Calculated properties

C-type Sc₂O₃, point defect Coᵢ by DFT (r2SCAN) -> nearest-neighbour Co–O distance, charge state -3 1.86 Å
rhombohedral BaTiO3 [R3m], interstitial Co by hybrid DFT (HSE06) -> nearest-neighbour Co–O distance, charge state +5 1.76 Å, nearest-neighbour Co–O distance, charge state +3 1.81 Å, nearest-neighbour Co–O distance, charge state +2 1.85 Å, nearest-neighbour Co–O distance, charge state +1 1.93 Å, nearest-neighbour Co–O distance, charge state 0 1.95 Å, nearest-neighbour Co–O distance, charge state -1 1.95 Å